Computed values

At the LDA level, In2GaAl2N5 in I-4m2 shows a volume per atom of 12.3 Å3/atom.

At the HSE level, trigonal TiSi<sub>2</sub>S<sub>6</sub> in P-31m shows a volume per atom of 17.1 Å3/atom.